Calculated properties

ωB97M-V//ωB97X-D3(BJ) predicts that gaseous BMe(OCH2CF3) (name: methyl(2,2,2-trifluoroethoxo)boron) (remark: not checked against measurements) has an AIE of 5.97 eV.
a collision-limit estimate on CCSD(T)//PBE0-D3(BJ) predicts that the gas-phase reaction GaMe2(dmp) → GaMe2 + dmp (dmp: 3-dimethylaminopropyl) (remark: not checked against measurements) has an upper limit of log10 k∞ (k∞ in s⁻¹) at 200 °C of -21.6, an upper limit of log10 k∞ (k∞ in s⁻¹) at 300 °C of -14.2 and an upper limit of log10 k∞ (k∞ in s⁻¹) at 400 °C of -9.0.
r2SCAN gives substitutional molybdenum on an nickel site in a-Ni₅₀Zr₅₀ (mean over sites) (remark: a learned potential made the glass) an electrons lost by Mo according to Bader charge analysis of -1.50 e, a Bader volume of Mo of 23.8 Å³, a local magnetic moment of Mo of 0.0 μ_B and a nearest-neighbor distance of Mo of 2.50 Å.
HSE06//r2SCAN+rVV10 gives the removal of one surface atom as SiH2(g) on originally adsorbate-free Si(111) in the (2×2) adatom/rest-atom reconstruction, with 10.4 H nm⁻² added by adsorption (1.53 nm² cell) (remark: not checked against measurements; a rebuilt layer, which a real surface needn't reach; an upper bound) a ΔE_rem (minimum over sites found, any ligands supplied by the surface) of 2.73 eV.
r2SCAN + a Boltzmann size-effect model predicts that body-centered cubic vanadium metal ((111) top surface, current along [10-1], single crystal with fully diffuse surfaces) (remark: not checked against measurements; the mean free path is too short for Boltzmann transport to be reliable) has a resistivity of a 5 nm wide square wire at 295 K of 35.9 uOhm cm, a resistivity of a 10 nm wide square wire at 295 K of 32.6 uOhm cm and a resistivity of a 20 nm wide square wire at 295 K of 31.0 uOhm cm.
RPBE//rev-vdW-DF2 predicts that I transfer to the surface, SiI₂OC(CH₃)(CHC(CH₃)(O))* → SiIOC(CH₃)(CHC(CH₃)(O))* + I*, on Si-terminated NiSi₂(111) (remark: not checked against measurements) has a ΔE_rxn (species adsorbed separately) of -0.28 eV.
optB88-vdW//rev-vdW-DF2 gives the reaction cyclo[C(CHCH)CCCHCHCH]* + O* → cyclo[C(CHC)CCCHCHCH]* + OH* on Mo(321) (remark: not checked against measurements) a ΔE_rxn (species adsorbed separately) of 0.25 eV.
rev-vdW-DF2 predicts that the band of the bend of OH bonded to two Hf (the 2nd highest in wavenumber of 5 such; 2 modes per cell) at the reacting site after the step O-H* + HfI4 → O-HfI3* + HI on hydroxyl-terminated monoclinic HfO₂(1̄11) with 2.3 terminal and 2.3 bridged OH per nm² (1.3 nm² cell) (remark: such values missed their lab check in r2SCAN+rVV10; the product may have lower forms) has an intensity-weighted ⟨ν̃_harm⟩ of 968 cm⁻¹.